LiLaAsH in P-6m2 by DFT-PBE -> energy of formation -1.1 eV/atom
Sb2SeBr in R-3m by r²SCAN+rVV10 -> net moment 0.0 μB/atom
vanadium(III) phosphate in I-4 by DFT-PBE -> net moment 0.3 μB/atom
CuZnGa4S8 in P1 by DFT-r2SCAN -> largest atomic moment 0.34 μB, magnetisation 0.00 T, lead of parallel spins over the best other order -5 meV per magnetic atom